First-principles data

When an O atom (bonded to 1 In and 2 Ga; 3.38 Å from the defect) at an O vacancy (charge +2; the missing O was bonded to 2 Ga and 1 Zn; nearest metals Zn at 2.1 Å, Ga at 2.4 Å, Zn at 2.9 Å, Ga at 2.9 Å and In at 3.1 Å) in InGaZnO₄ in the amorphous phase is calculated with HSE06 on r²SCAN geometries (remark: such values missed their lab check; a learned potential made the glass), the quadrupole coupling C_Q of ¹⁷O is 5.74 MHz. We ran r²SCAN with semicore states on an O atom (bonded to 1 In, 1 Ga and 1 Zn at 1.82 to 2.05 Å) in amorphous 1:2:1 indium-gallium-zinc oxide (quenched, defect-free, sample ID 6) (remark: such values missed their lab check; a learned potential made the glass) and found that its quadrupole coupling C_Q of ¹⁷O is 4.97 MHz. We ran LAK on r²SCAN geometries on an O atom (bonded to 3 Ga; 3.73 Å from the defect) at interstitial H (charge +1; as a hydroxyl; nearest metals Ga at 2.4 Å, In at 2.6 Å, Ga at 2.7 Å, In at 2.7 Å and Ga at 2.8 Å) in amorphous In-Ga oxide (In:Ga = 2:1) (remark: such values missed their lab check; a learned potential made the glass) and found that its quadrupole coupling C_Q of ¹⁷O is 5.32 MHz. We ran LAK on r²SCAN geometries on an O atom (bonded to 4 Ga; 2.91 Å from the defect) at an O vacancy holding one H (charge +1; as H on metal; the missing O was bonded to 3 Ga; nearest metals Ga at 1.7 Å, Ga at 2.7 Å, Ga at 2.8 Å, Ga at 3.1 Å and Ga at 3.4 Å) in amorphous GaZnO_x (Ga/Zn = 5/1) (remark: such values missed their lab check; a learned potential made the glass) and found that its quadrupole coupling C_Q of ¹⁷O is 2.93 MHz. We ran LAK on r²SCAN geometries on an O atom (bonded to 4 In; 2.64 Å from the defect) at an O vacancy (charge 0; the missing O was bonded to 3 In and 1 Zn; nearest metals In at 2.0 Å, In at 2.1 Å, Zn at 2.5 Å, In at 2.7 Å and Zn at 2.9 Å) in amorphous 3:1:1 indium-gallium-zinc oxide (remark: such values missed their lab check; a learned potential made the glass; it may ionize in a larger cell; the sign means little, as η is near 1) and found that its quadrupole coupling C_Q of ¹⁷O is 2.63 MHz. We ran r²SCAN with semicore states on an O atom (bonded to 3 Ga at 1.82 to 1.98 Å) in amorphous InGaO_x (In/Ga = 1/5) (quenched, defect-free, sample ID 5) (remark: such values missed their lab check; a learned potential made the glass) and found that its quadrupole coupling C_Q of ¹⁷O is 4.71 MHz. When an O atom (bonded to 3 In and 1 Zn; 2.97 Å from the defect) at two interstitial H from a split H2 (charge 0; as one H on metal and a hydroxyl; the metals nearest to either H are Zn at 1.7 Å, In at 2.1 Å, In at 2.6 Å, In at 2.8 Å and In at 2.9 Å) in amorphous InZnO_x (In/Zn = 2/1) is calculated with LAK on r²SCAN geometries (remark: such values missed their lab check; a learned potential made the glass), the quadrupole coupling C_Q of ¹⁷O is 3.01 MHz. We ran HSE06 on r²SCAN geometries on an O atom (bonded to 3 Ga; to 2 Ga without the defect; 3.27 Å from the defect) at an O vacancy holding two H (charge 0; as two H on metals; the missing O was bonded to 3 Ga; nearest metals Ga at 1.6 Å, Ga at 2.0 Å, Ga at 2.1 Å, Ga at 3.0 Å and Ga at 3.6 Å) in Ga₂O₃ in the amorphous phase (remark: such values missed their lab check; a learned potential made the glass) and found that its quadrupole coupling C_Q of ¹⁷O is 4.84 MHz. We ran r²SCAN with semicore states on an O atom (bonded to 3 In and 1 Ga at 1.87 to 2.31 Å) in amorphous InGaO_x (In/Ga = 1/1) (quenched, defect-free, sample ID 8) (remark: such values missed their lab check; a learned potential made the glass) and found that its quadrupole coupling C_Q of ¹⁷O is -3.29 MHz. We ran r²SCAN on an O atom (bonded to 3 Ga; 3.14 Å from the defect) at interstitial H (charge +1; as a hydroxyl; nearest metals Ga at 2.5 Å, In at 2.6 Å, Ga at 2.7 Å, Ga at 2.8 Å and In at 3.2 Å) in amorphous InGaO_x (In/Ga = 1/2) (remark: such values missed their lab check; a learned potential made the glass) and found that its quadrupole coupling C_Q of ¹⁷O is 5.42 MHz and its field-gradient asymmetry η is 0.40. We ran HSE06 on r²SCAN geometries on an O atom (bonded to 3 In and 1 Zn; to 3 In without the defect; 3.63 Å from the defect) at an O vacancy with one H 3.7 Å away (charge +1; as H on metal; the missing O was bonded to 3 In and 1 Zn; the metals nearest to the vacant site are Zn at 1.6 Å, In at 2.1 Å, In at 2.6 Å, Zn at 3.0 Å and In at 3.0 Å) in amorphous 5:1:3 indium-gallium-zinc oxide (remark: such values missed their lab check; a learned potential made the glass) and found that its quadrupole coupling C_Q of ¹⁷O is 3.68 MHz. When an O atom (bonded to 4 Zn; 2.81 Å from the defect) at an O vacancy (charge 0; the missing O was bonded to 3 In and 2 Zn; nearest metals Zn at 1.6 Å, In at 1.9 Å, In at 2.4 Å, Zn at 2.4 Å and In at 2.7 Å) in amorphous InZnO_x (In/Zn = 1/2) is calculated with LAK on r²SCAN geometries (remark: such values missed their lab check; a learned potential made the glass; includes a lasting rearrangement of the glass), the quadrupole coupling C_Q of ¹⁷O is -2.92 MHz. When an O atom (bonded to 3 In; 3.98 Å from the defect) at interstitial H (charge -1; as a hydroxyl; nearest metals Zn at 2.5 Å, In at 2.6 Å, In at 2.6 Å, In at 2.7 Å and In at 3.1 Å) in amorphous InZnO_x (In/Zn = 5/1) is calculated with LAK on r²SCAN geometries (remark: such values missed their lab check; a learned potential made the glass; it may ionize in a larger cell; metals trap two of the electrons, and in HSE06 such forms are almost never as stable as charge +1; includes a lasting rearrangement of the glass), the quadrupole coupling C_Q of ¹⁷O is 4.91 MHz. We ran HSE06 on r²SCAN geometries on an O atom (bonded to 1 In, 1 Ga and 1 Zn; 3.02 Å from the defect) at interstitial H (charge +1; as a hydroxyl; nearest metals Zn at 2.3 Å, Zn at 2.4 Å, Ga at 2.4 Å, Ga at 2.5 Å and In at 3.0 Å) in amorphous In-Ga-Zn oxide (In:Ga:Zn = 2:3:1) (remark: such values missed their lab check; a learned potential made the glass) and found that its quadrupole coupling C_Q of ¹⁷O is 4.60 MHz. When an O atom (neighbours Ga at 1.81 Å (which has 4 O), Zn at 1.91 Å (4 O), Zn at 1.96 Å (4 O); 2.28 Å from the defect) at an O vacancy (charge +2; the missing O was bonded to 2 Ga and 1 Zn; nearest metals Ga at 2.0 Å, Ga at 2.1 Å, Zn at 2.1 Å, Ga at 2.2 Å and Ga at 3.2 Å) in amorphous Ga-Zn oxide (Ga:Zn = 1:1) is calculated with LAK on r²SCAN geometries (remark: such values missed their lab check; a learned potential made the glass; includes a lasting rearrangement of the glass; the sign means little, as η is near 1), the quadrupole coupling C_Q of ¹⁷O is 4.41 MHz and the field-gradient asymmetry η is 0.97. We ran r²SCAN on an O atom (bonded to 4 In; 3.73 Å from the defect) at interstitial H (charge -1; as a hydroxyl; nearest metals Ga at 2.3 Å, In at 2.7 Å, In at 2.8 Å, In at 2.9 Å and In at 3.1 Å) in amorphous InGaO_x (In/Ga = 3/1) (remark: such values missed their lab check; a learned potential made the glass; metals trap two of the electrons, and in HSE06 such forms are almost never as stable as charge +1; includes a lasting rearrangement of the glass) and found that its quadrupole coupling C_Q of ¹⁷O is 1.43 MHz and its field-gradient asymmetry η is 0.38. We ran HSE06 on r²SCAN geometries on an O atom (bonded to 3 Ga; 3.20 Å from the defect) at an O vacancy (charge +2; the missing O was bonded to 1 In, 1 Ga and 1 Zn; nearest metals Zn at 2.2 Å, In at 2.4 Å, Ga at 2.7 Å, Ga at 3.2 Å and Ga at 3.8 Å) in amorphous In-Ga-Zn oxide (In:Ga:Zn = 1:4:1) (remark: such values missed their lab check; a learned potential made the glass) and found that its quadrupole coupling C_Q of ¹⁷O is 6.35 MHz. When an O atom (bonded to 1 Ga and 3 Zn; 3.38 Å from the defect) at an O vacancy (charge 0; the missing O was bonded to 1 Ga and 3 Zn; nearest metals Ga at 1.5 Å, Zn at 1.6 Å, Zn at 2.7 Å, Zn at 2.8 Å and Zn at 3.1 Å) in amorphous Ga-Zn oxide (Ga:Zn = 1:5) is calculated with r²SCAN (remark: such values missed their lab check; a learned potential made the glass; the sign means little, as η is near 1), the quadrupole coupling C_Q of ¹⁷O is 4.16 MHz and the field-gradient asymmetry η is 0.92. We ran LAK on r²SCAN geometries on an O atom (bonded to 1 In and 3 Zn at 1.93 to 2.15 Å) in amorphous InZnO_x (In/Zn = 1/1) (quenched, defect-free, sample ID 7) (remark: such values missed their lab check; a learned potential made the glass) and found that its quadrupole coupling C_Q of ¹⁷O is -1.94 MHz. We ran HSE06 on r²SCAN geometries on an O atom (bonded to 2 Ga and 1 Zn; 3.16 Å from the defect) at an O vacancy holding one H (charge +1; as H on metal; the missing O was bonded to 1 Ga and 3 Zn; nearest metals Ga at 1.8 Å, Zn at 2.0 Å, Zn at 2.3 Å, Zn at 3.1 Å and Ga at 3.4 Å) in amorphous Ga-Zn oxide (Ga:Zn = 1:2) (remark: such values missed their lab check; a learned potential made the glass; includes a lasting rearrangement of the glass) and found that its quadrupole coupling C_Q of ¹⁷O is 5.60 MHz. When an O atom (of a hydroxyl; neighbours Zn at 1.99 Å (which has 4 O), In at 2.22 Å (4 O), Zn at 2.42 Å (5 O); H at 0.978 Å; 0.98 Å from the defect) at interstitial H (charge -1; as a hydroxyl; nearest metals Zn at 2.5 Å, In at 2.5 Å, Zn at 2.6 Å, In at 2.7 Å and Zn at 2.7 Å) in amorphous InZnO_x (In/Zn = 1/3) is calculated with r²SCAN (remark: such values missed their lab check; a learned potential made the glass; it may ionize in a larger cell; metals trap two of the electrons, and in HSE06 such forms are almost never as stable as charge +1), the quadrupole coupling C_Q of ¹⁷O is -4.90 MHz and the field-gradient asymmetry η is 0.72. We ran LAK on r²SCAN geometries on an O atom (bonded to 2 In and 1 Zn; to 2 In and 2 Zn without the defect; 2.77 Å from the defect) at an O vacancy holding one H (charge +1; as H on metal; the missing O was bonded to 2 In and 1 Zn; nearest metals Zn at 2.0 Å, In at 2.1 Å, In at 2.5 Å, Zn at 2.8 Å and Zn at 3.2 Å) in amorphous InZnO_x (In/Zn = 1/5) (remark: such values missed their lab check; a learned potential made the glass) and found that its quadrupole coupling C_Q of ¹⁷O is -2.10 MHz. When an O atom (bonded to 2 In and 2 Zn; 2.84 Å from the defect) at interstitial H (charge -1; as a hydroxyl; nearest metals Zn at 2.5 Å, Zn at 2.5 Å, Zn at 2.7 Å, Ga at 2.8 Å and In at 3.1 Å) in amorphous In-Ga-Zn oxide (In:Ga:Zn = 1:1:2) is calculated with LAK on r²SCAN geometries (remark: such values missed their lab check; a learned potential made the glass; it may ionize in a larger cell; metals trap two of the electrons, and in HSE06 such forms are almost never as stable as charge +1; includes a lasting rearrangement of the glass; the sign means little, as η is near 1), the quadrupole coupling C_Q of ¹⁷O is -1.53 MHz. When an O atom (bonded to 1 In and 2 Zn; 3.34 Å from the defect) at an O vacancy (charge +2; the missing O was bonded to 2 In and 1 Ga; nearest metals In at 2.3 Å, Ga at 2.6 Å, In at 2.8 Å, Zn at 3.0 Å and In at 3.8 Å) in amorphous 4:1:1 indium-gallium-zinc oxide is calculated with LAK on r²SCAN geometries (remark: such values missed their lab check; a learned potential made the glass), the quadrupole coupling C_Q of ¹⁷O is 5.11 MHz.